DFT results

With LAK on r2SCAN geometries, we obtain for a Zn atom (bonded to 4 O; 3.00 Å from the defect) at interstitial H (charge -1; as a hydroxyl; nearest metals Ga at 2.4 Å, In at 2.6 Å, In at 2.6 Å, Zn at 3.0 Å and Ga at 3.2 Å) in amorphous phase of InGaZnO4 (270 K/ps quench) (remark: such values missed their lab check; a learned potential made the glass; it may ionize in a larger cell; metals trap two of the electrons, and in HSE06 such forms are almost never as stable as charge +1; includes a lasting rearrangement of the glass) a quadrupole coupling C_Q of ⁶⁷Zn of 19.7 MHz.